Calculated properties

With SevenNet-l3i5 (machine-learned potential), we obtain for Ag$_{2}$HgSiO$_{4}$ (Pc) (+1.6% axial strain in the [010] direction) an energy difference ΔE with respect to the unstrained lattice of 0.616 meV atom⁻¹ and a longitudinal stress in uniaxial tension (+) or compression (−) of 0.860 GPa. With optB88-vdW, we obtain for graphite (C) (P6$_{3}$/mmc) (-2.4% (0001) biaxial strain) an energy difference ΔE with respect to the unstrained lattice of 41.30 meV atom⁻¹ and an average in-plane normal stress (+ tensile, − compressive) of -33.85 GPa. With PET-OMAD-S (machine-learned potential), we obtain for AuCuSn$_{2}$ (R3) (-1% (0001) biaxial strain) an energy difference ΔE with respect to the unstrained lattice of 1.752 meV atom⁻¹ and an average in-plane normal stress (+ tensile, − compressive) of -1.394 GPa. Calculations on wurtzite AlN (-1.2% axial strain in the [0001] direction) with MEAM (force field) yield an energy difference ΔE with respect to the unstrained lattice of 1.116 meV atom⁻¹ and a longitudinal stress in uniaxial tension (+) or compression (−) of -2.782 GPa. With PET-MAD-S 1.6 (machine-learned potential), we obtain for InGaZnO$_{4}$ (R3m) (-1% (0001) biaxial strain) an energy difference ΔE with respect to the unstrained lattice of 2.146 meV atom⁻¹ and an average in-plane normal stress (+ tensile, − compressive) of -2.991 GPa. Calculations on tetragonal BiOI (P4/nmm) (+1.6% biaxial strain in the (001) plane) with PBE+D3(BJ) yield an energy difference ΔE with respect to the unstrained lattice of 4.537 meV atom⁻¹ and an average in-plane normal stress (+ tensile, − compressive) of 1.899 GPa. Calculations on Hf$_{2}$Sn$_{2}$S$_{7}$Se (Cm) (+3% axial strain in the [001] direction) with DFT-PBEsol yield an energy difference ΔE with respect to the unstrained lattice of 3.531 meV atom⁻¹ and a longitudinal stress in uniaxial tension (+) or compression (−) of 1.564 GPa. Calculations on Fe$_{4}$CoPt$_{3}$ (I4/mmm) (+2.4% (001) biaxial strain) with PET-OMat-S (machine-learned potential) yield an energy difference ΔE with respect to the unstrained lattice of 7.748 meV atom⁻¹ and an average in-plane normal stress (+ tensile, − compressive) of 4.199 GPa. Calculations on AlB$_{3}$As$_{4}$ (P$\bar{4}$3m) (-1.5% (001) biaxial strain) with DFT-HSE06 (remark: doubtful: it includes the strain energy of another functional's geometry) yield an energy difference ΔE with respect to the unstrained lattice of 9.022 meV atom⁻¹. Calculations on La$_{3}$TiAl$_{2}$O$_{9}$ (P4/mmm) (+1% (001) biaxial strain) with PET-OMat-S (machine-learned potential) yield an energy difference ΔE with respect to the unstrained lattice of 2.439 meV atom⁻¹ and an average in-plane normal stress (+ tensile, − compressive) of 3.328 GPa. With PET-OMat-S (machine-learned potential), we obtain for MgCdTe$_{2}$ (R3m) (-1% (0001) biaxial strain) an energy difference ΔE with respect to the unstrained lattice of 1.329 meV atom⁻¹ and an average in-plane normal stress (+ tensile, − compressive) of -0.607 GPa. With DFT-PBEsol, we obtain for Ge$_{2}$BiSbTeSe$_{4}$ (Cm) (-3.6% (100) biaxial strain) (remark: doubtful) an energy difference ΔE with respect to the unstrained lattice of 27.25 meV atom⁻¹. Calculations on SnHfS$_{3}$ (Pnma) (uniaxially strained by -3% along [010], zero transverse strain) with DFT-PBEsol yield an energy difference ΔE with respect to the unstrained lattice of 7.931 meV atom⁻¹ and a longitudinal stress in uniaxial tension (+) or compression (−) of -3.635 GPa. Calculations on GeSi$_{2}$N$_{4}$ (Pm) (+2.4% (100) biaxial strain) with PET-OMAD-S (machine-learned potential) yield an energy difference ΔE with respect to the unstrained lattice of 15.35 meV atom⁻¹ and an average in-plane normal stress (+ tensile, − compressive) of 8.991 GPa. With DFT-PBEsol, we obtain for ZnTe (P6$_{3}$mc) (+0.5% axial strain in the [0001] direction) an energy difference ΔE with respect to the unstrained lattice of 0.120 meV atom⁻¹ and a longitudinal stress in uniaxial tension (+) or compression (−) of 0.425 GPa. Calculations on Cu3PSe4 (Pmn21) (+1% biaxial strain in the (100) plane) with DFT-r2SCAN yield an energy difference ΔE with respect to the unstrained lattice of 1.539 meV atom⁻¹ and an average in-plane normal stress (+ tensile, − compressive) of 1.311 GPa.